Task: estimate the r2SCAN+D3(BJ) result for a 2D form of TiHfS2Se2 (P2/m) (layer count 1).
Answer: calculated smallest direct gap 0.350 eV

Task: estimate the PBE+D3(BJ) result for neutral V_Te (site 4 of 4) in Bi3Te2Se (P3m1) (supercell size: 36 atoms).
Answer: mean outward shift of the defect site's first shell of neighbours -0.168 Å and largest shift of a host atom 0.320 Å

Task: estimate the HSE03 result for the (010) TiSc2SiO7 surface (Cm) (13.0-Å-thick slab).
Answer: calculated band gap 5.37 eV

Task: estimate the HSE06+D3(BJ) result for the (10-11) surface of trigonal Te (P3121) (12.8 Å film).
Answer: calculated band gap 0.00 eV
Experiment gives bulk Te (hexagonal, P3121) a band gap of 0.33 eV.